Calculated properties

## CoAl3 (P6_3/mmc), (0001) facet, without spin polarization
r²SCAN results
surface energy: 1.71 J/m²

## BaAg3ZnTa3O12 (R-3), (13-41) facet
r²SCAN results
surface energy: 0.88 J/m²

## LiPb3SiSe4Br3 (P6_3), (21-31) facet
r²SCAN results
surface energy: 0.26 J/m²

## Ba2Th3Sn3C (P63/mcm), (0001) surface
r²SCAN results
surface energy: 0.63 J/m²

## Sc3C2 (Fddd), (001) facet
GGA-PBEsol results
surface energy: 1.44 J/m²

## YB6 (Pm-3m), (100) surface
r²SCAN results
surface energy: 2.11 J/m²

## MgTiOsIr (F-43m), (110) facet
r²SCAN results
surface energy: 2.32 J/m²

## FeTaO4 (P2/c), (011) facet
r²SCAN results
surface energy: 1.08 J/m²

## BaGa12O19 (P63mc), (10-13) surface
r²SCAN results
remark: may be polar
surface energy: 1.82 J/m²

## Zr36Ni11BiN12 (Pmm2), (001) surface, no spin
r²SCAN results
surface energy: 2.04 J/m²

## Li4MoO5 (P-1), (10-1) surface
r²SCAN results
surface energy: 0.69 J/m²

## HfMo6S14Cl12 (R-3m), (11-20) facet
r2SCAN+D4 results
surface energy: 0.25 J/m²